Computed values

Within PBEsol, CsAcSeS (P2/m) (remark: doubtful) is found to have a mean electron effective mass of 0.51 m_e.

Within TASK, Hg3MgS2Se2 (Cmm2) is found to have a mean electron effective mass of 0.13 m_e.